Simulation summary

Task: estimate the r²SCAN+D3(BJ) result for Sc2B (scandium boride) [P-3m1].
Answer: E_form -0.07 eV atom⁻¹

Q: What does rVV10 give for HfTiSe2Te2 [P2/m]?
A: The E_form is -0.93 eV atom⁻¹.

Q: What does r²SCAN give for CuSbSe [Pmn21]?
A: The E_form is -0.10 eV atom⁻¹.

Task: estimate the PET-OMat-S (machine-learned potential) result for Zr2WMo3N6 (zirconium tungsten molybdenum nitride) [P312].
Answer: E_form -0.75 eV atom⁻¹